DFT results

Crystal & Space group & Theory & Volume [Å³/atom] \\
\hline
LaZnSn & P6$_3$/mmc & r²SCAN & 26 \\
Sr2Rh4IrSb3 & P-4m2 & r²SCAN & 21 \\